Formula, Space group, System, Functional, Remark, Result
Ta5Al2C3 (tantalum aluminum carbide), "R-3m, no. 166", biaxially strained by -2% in the (0001) plane, BLYP, -, DOS near E_F (about ±0.2 eV) 0.161 states/eV per atom
intermetallic HoCoCd2Ga3, "P-4m2, no. 115", biaxially strained by +3% in the (001) plane, PBE, -, lattice strain Δd/d_0 of the (001) planes -2.899 %
Hf3Mo3CN5, P3m1, -, PET-OMat-S (machine-learned potential), -, average volume per atom 11 Å3/atom
intermetallic RuRhAl2, "P4/mmm, no. 123", +2% strain applied along the [110] axis, MACE-MPA-0 (machine-learned potential), -, strain energy E_s 5.268 meV per atom; applied uniaxial stress (σ > 0 for tension) 6.183 GPa
β-pyrochlore W2CsO6, -, -, PBE, -, average volume per atom 16 Å3/atom
Ba2P (barium phosphide), "R-3m, no. 166", -, LDA, -, theoretical bandgap 0.0 eV
HfZr3Se8 (hafnium zirconium selenide), "P-3m1, no. 164", biaxially strained by +1% in the (0001) plane, PBE+D3(BJ), -, lattice strain Δd/d_0 of the (0001) planes -0.399 %
Yb2SO, P4/mmm, -, PBE, doubtful, theoretical bandgap 0.0 eV
Nb3Ni3GeSi2, P-62m, at 12 GPa, PBEsol, -, DOS near E_F (about ±0.2 eV) 0.771 states/eV per atom
Zr2Cd2P3Cl3, "C2/m, no. 12", -, r²SCAN+D3(BJ), doubtful, reciprocal of the direction-averaged inverse hole effective mass 1.240 mₑ
intermetallic PdNi3, "P4/mmm, no. 123", -, PBE, -, DOS near E_F (about ±0.2 eV) 1.716 states/eV per atom; spin polarization around the Fermi energy -78.05 %; maximum site-projected spin moment 0.755 Bohr magnetons
ZrTaTi2Si4, Pmmm, -1.2% biaxial strain in the (100) plane, PBEsol, -, longest Zr–neighbour distance in the first coordination sphere 2.913 Å; lattice strain Δd/d_0 of the (100) planes 1.194 %